We ran HSE06 on r²SCAN+rVV10 geometries on 7-ML MoSe2 with AbA/BcB/CaC/AbA/BcB/CaC/AbA interlayer registry (sites lettered from the bottom, anions in capitals) (remark: not checked against measurements) and found that its VBM at Γ relative to the vacuum level above is -5.499 eV, its share of the VBM partial charge density in layer 1 from the bottom is 0.00 %, its share of the VBM partial charge density in layer 2 from the bottom is 0.00 %, its share of the VBM partial charge density in layer 3 from the bottom is 1 %, its share of the VBM partial charge density in layer 4 from the bottom is 9 % and its share of the VBM partial charge density in layer 5 from the bottom is 30 %. When AbA-BcB-AbA-CaC-AcA-stacked 5-layer WS2 (sites lettered from the bottom, anions in capitals) is calculated with r²SCAN+rVV10 (remark: not checked against measurements), the VBM at Γ relative to the vacuum level above is -5.257 eV, the share of the VBM partial charge density in layer 1 from the bottom is 10 %, the share of the VBM partial charge density in layer 2 from the bottom is 40 %, the share of the VBM partial charge density in layer 3 from the bottom is 36 %, the share of the VBM partial charge density in layer 4 from the bottom is 13 % and the share of the VBM partial charge density in layer 5 from the bottom is 2 %. When a single GeS sheet adopting the SnS crystal structure (at +4% biaxial strain, relaxed from a polar start) is calculated with HSE06 on r²SCAN+rVV10 geometries (remark: not checked against measurements), the VBM at Γ relative to the vacuum level above is -5.636 eV and the CBM at 0.75 of Γ→Y vs. vacuum (top surface) is -3.000 eV. When AbA/BcB/AbA/BaB-stacked 4L WSe2 (sites lettered from the bottom, anions in capitals) is calculated with rev-vdW-DF2 with spin-orbit coupling (remark: not checked against measurements), the VBM at Γ relative to the vacuum level above is -5.024 eV, the share of the VBM partial charge density in layer 1 from the bottom is 12 %, the share of the VBM partial charge density in layer 2 from the bottom is 48 %, the share of the VBM partial charge density in layer 3 from the bottom is 34 %, the share of the VBM partial charge density in layer 4 from the bottom is 6 % and the CBM at 0.56 of Γ→K vs. vacuum (top surface) is -4.072 eV. We ran HSE06 on r²SCAN+rVV10 geometries on a bilayer of GaSe-type Ga2SSe (Se-Ga-Ga-S from the bottom) on H-MoTe2 in AbA BccB stacking (sites lettered from the bottom, anions in capitals, strained to a common lattice) (remark: not checked against measurements) and found that its VB edge position at K relative to E_vac on the upper side is -5.486 eV, its share of the VBM partial charge density in layer 1 from the bottom is 100 %, its share of the VBM partial charge density in layer 2 from the bottom is 0.00 %, its E_CBM(K) − E_vac (top side) is -4.139 eV, its wavefunction weight on layer 1 from the bottom at the conduction band edge Ec is 100 % and its wavefunction weight on layer 2 from the bottom at the conduction band edge Ec is 0.00 %. When an antiparallel bilayer of GaS in AbbA BaaB stacking (sites lettered from the bottom, anions in capitals) is calculated with DFT (LDA) (remark: not checked against measurements), the valence band edge referenced to the upper vacuum level is -6.089 eV and the CB edge position vs. top vacuum level is -4.121 eV. When an AbbA BcA-stacked parallel HfSe2-on-GaSe heterobilayer (sites lettered from the bottom, anions in capitals, strained to a common lattice) is calculated with rev-vdW-DF2 (remark: not checked against measurements), the valence band edge referenced to the upper vacuum level is -5.747 eV and the CB edge position vs. top vacuum level is -5.173 eV. When a 4-layer stack of H-MoTe2 in AbA CaC AcA CaC stacking (sites lettered from the bottom, anions in capitals) is calculated with rev-vdW-DF2 with spin-orbit coupling (remark: not checked against measurements), the VB edge position at K relative to E_vac on the upper side is -4.897 eV, the share of the VBM partial charge density in layer 1 from the bottom is 98 %, the share of the VBM partial charge density in layer 2 from the bottom is 2 %, the share of the VBM partial charge density in layer 3 from the bottom is 0.00 %, the share of the VBM partial charge density in layer 4 from the bottom is 0.00 % and the CBM at 0.60 of Γ→K vs. vacuum (top surface) is -4.149 eV. When monolayer MoSSe (S-Mo-Se from bottom to top) on monolayer MoSe2 with AbA BcB stacking (sites lettered from the bottom, anions in capitals, strained to a common lattice) is calculated with r²SCAN+rVV10 (remark: not checked against measurements), the VBM at Γ relative to the vacuum level above is -4.837 eV, the share of the VBM partial charge density in layer 1 from the bottom is 54 %, the share of the VBM partial charge density in layer 2 from the bottom is 46 %, the E_CBM(K) − E_vac (top side) is -3.995 eV, the wavefunction weight on layer 1 from the bottom at the conduction band edge Ec is 0.00 % and the wavefunction weight on layer 2 from the bottom at the conduction band edge Ec is 100 %. We ran DFT (LDA) on monolayer α-In2Se3 (tetrahedral side down) atop monolayer α-In2Se3 (tetrahedral side up) in the AcBbA BcCaB arrangement (at -1% biaxial strain, sites lettered from the bottom, anions in capitals) (remark: not checked against measurements; a layer's own planes slip at some shifts, so it may keep its form only by symmetry) and found that its valence band edge referenced to the upper vacuum level is -6.410 eV and its CB edge position vs. top vacuum level is -5.928 eV. When 2L MoS2 (3R, AbA/BcB) (at +4% biaxial strain, sites lettered from the bottom, anions in capitals) is calculated with rev-vdW-DF2 (remark: not checked against measurements), the valence band edge referenced to the upper vacuum level is -5.532 eV and the CB edge position vs. top vacuum level is -5.093 eV. We ran rev-vdW-DF2 on a 3-layer stack of BN in Ab Ca Ab stacking (sites lettered from the bottom, anions in capitals) (remark: not checked against measurements) and found that its valence band edge referenced to the upper vacuum level is -5.948 eV and its CB edge position vs. top vacuum level is -1.548 eV.